Calculated properties

| Formula | Symmetry | Method | Electron band mass [m_0] |
|---|---|---|---|
| CaAl$_{2}$SiO$_{6}$ | C2, monoclinic | r2SCAN meta-GGA | 0.46 |
| LiCaBiF$_{6}$ | P-31c, trigonal | r2SCAN meta-GGA | 1.10 |
| BiCmI6 | C2 | r2SCAN+rVV10 | 26.00 |
| RbTbIn$_{2}$I$_{6}$ | R3, rhombohedral | r2SCAN+rVV10 | 3.10 |
| PbGd$_{2}$F$_{8}$ | C2/m, monoclinic | r2SCAN meta-GGA | 21.00 |
| Cs2RbBiCl6 | P21/c | r2SCAN+rVV10 | 1.60 |
| CsErGeTe$_{3}$ | P2$_{1}$/m, monoclinic | r2SCAN+rVV10 | 0.35 |
| Rb3Np(PO4)2 | C2/m | r2SCAN meta-GGA | 16.00 |
| C$_{36}$H$_{42}$O$_{2}$ | P-1, triclinic | r2SCAN+rVV10 | 2.80 |
| KCON$_{5}$ | P2$_{1}$/c, monoclinic | r2SCAN meta-GGA | 8.10 |
| Au3(AsF6)2F6 | P21/c | r2SCAN+rVV10 | 20.00 |
| SrAg$_{2}$NpCl$_{8}$ | P-1, triclinic | r2SCAN+rVV10 | 27.00 |
| Ba$_{2}$BrF$_{3}$ | P-3m1, trigonal | r2SCAN meta-GGA | 0.50 |
| RaZnOS | Cmcm | r2SCAN meta-GGA | 0.24 |
| TlZrF$_{5}$ | P2$_{1}$/c, monoclinic | r2SCAN meta-GGA | 1.10 |
| BaAgAsS$_{3}$ | C2/m, monoclinic | r2SCAN+rVV10 | 0.58 |
| ordered In$_{0.5}$Al$_{0.5}$Cl$_{2}$ | Pnma, orthorhombic | r2SCAN+rVV10 | 1.10 |
| K$_{2}$BrClF$_{8}$ | Immm, orthorhombic | r2SCAN meta-GGA | 5.80 |
| Cs$_{3}$P$_{6}$N$_{11}$ | P4$_{1}$32, cubic | r2SCAN meta-GGA | 1.10 |
| Nd$_{3}$IrO$_{7}$ | P2$_{1}$/c, monoclinic | r2SCAN meta-GGA | 7.20 |
| CuBe$_{2}$Cl$_{6}$ | C2/c, monoclinic | r2SCAN+rVV10 | 13.00 |
| YAmV2O8 | I-4m2 | r2SCAN meta-GGA | 39.00 |
| C$_{16}$H$_{14}$CdN$_{6}$S$_{4}$ | P-1, triclinic | r2SCAN+rVV10 | 9.70 |
| Be$_{3}$(AsO$_{4}$)$_{2}$·2H$_{2}$O | C2/c, monoclinic | r2SCAN meta-GGA | 0.56 |